Compound, System, Method, Remark, Equilibrium trap charge state with E_F at E_v of Si [e], Stable charge state at the Si CBM [e]
P on Si's site with added H near the interface of HfO2/SiO2 on Si(001), "3.1 Å into the Si from interface 1, the upper (001) face of Si against SiO2", HISS, one site in one model; shallow levels aren't counted; the passivant doesn't stay bonded at the defect, 2, 0.00